At the LAK on r2SCAN geometries level, an O atom (bonded to 2 In and 1 Zn; 3.43 Å from the defect) at interstitial H (charge +1; as a hydroxyl; nearest metals Zn at 2.5 Å, In at 2.6 Å, Ga at 2.6 Å, Zn at 2.6 Å and Zn at 2.8 Å) in amorphous InGaZnO4 of low density (4.75 g/cm³) (remark: such values missed their lab check; a learned potential made the glass; includes a lasting rearrangement of the glass) shows a quadrupole coupling C_Q of ¹⁷O of 4.43 MHz. At the r2SCAN+rVV10 level, (2,4-dimethylpentadienyl)(ethylcyclopentadienyl)ruthenium adsorbed on amorphous SiO2 with 4.1 F per nm² (associative (non-dissociative) adsorption at 0.69 nm⁻²) (remark: one small patch, and a learned potential made the glass; the surface is metastable, as it has a lower form) shows a net Bader charge on the adsorbate of 0.04 e and a vacuum level shift on adsorption of -0.19 eV.